DFT results

Formula; Space group; Case; Theory; Remark; Result
monoclinic ordered Rb3AuI0.5Br1.5; C2, no. 5; -; r²SCAN+D4; -; effective mass of electrons 0.76 m₀
cubic ordered Hf0.5Ti0.5Ni2; F-43m, no. 216; -; PBEsol; -; "N(E) within ~0.4 eV of E_F 1.130 states/eV per atom; G_VRH 83.38 GPa; VRH Young's modulus 219.8 GPa; elastic stiffness coefficient c11 309.9 GPa; elastic stiffness coefficient c12 147.0 GPa; elastic stiffness coefficient c44 84.67 GPa"
tetragonal BeZnTe2; P-4m2, no. 115; +1.6% [110] uniaxial strain; r2SCAN; -; atomic volume 25.7 Å^3/atom
Cu2InGaTe4; I-42m; -; PET-MAD-S 1.6 (machine-learned potential); -; incompressibility 50 GPa
triclinic RbGaGeBrCl5; P1, no. 1; -; MACE-MPA-0 (machine-learned potential); doubtful: the cell and its end members may not have kept one structure; RbGaGeBr6–RbGaGeCl6 mixing energy (P312 endmembers as reference) -2.623 meV atom⁻¹
cubic BaPbNb2O6; Fm-3m, no. 225; pressure: 7.5 GPa; AM05; -; atomic volume 13.0 Å^3/atom
rhombohedral Mg4Rh3Ir; R-3m, no. 166; -; optB88-vdW; -; formation energy from the elements -0.48 eV per atom
half-Heusler ScPdSb; -; +1.5% isotropic strain within the (001) plane; PBEsol on HSE06 bands+SOC; -; "directionally averaged electron mobility at room temperature 116.4 cm2/V·s; 300 K electron mobility averaged within the strain plane 159.1 cm2/V·s; electron mobility μ_⊥ (perpendicular to the strained plane, T = 300 K) 30.90 cm2/V·s; one-third of the trace of the hole mobility tensor at room temperature 803.3 cm2/V·s; in-plane averaged hole mobility μ_h (strained plane, T = 300 K) 843.9 cm2/V·s; component of the hole mobility tensor normal to the strained plane at room temperature 722.2 cm2/V·s"
CsLiTeBrCl5; P1; -; r2SCAN; -; "D_calc 2.828 g/cc; mean NN distance 2.664 Å; unit-cell edge length a 6.570 Å; lattice constant b 6.756 Å; unit-cell edge length c 7.928 Å; average distance d_avg from Cl to the 2 nearest atoms 2.558 Å"
tetragonal CaNi2Si2N; I4/mmm, no. 139; -; r2SCAN; -; atomic volume 13.6 Å^3/atom
cubic Ni3In; Pm-3m, no. 221; +1% [110] uniaxial strain; MACE-MPA-0 (machine-learned potential); without LO-TO splitting; highest Γ-point phonon frequency 230 1/cm
tetragonal ScPdCuGe2; I-4m2, no. 119; -1.2% isotropic strain within the (001) plane; SevenNet-l3i5 (machine-learned potential); -; atomic volume 16.5 Å^3/atom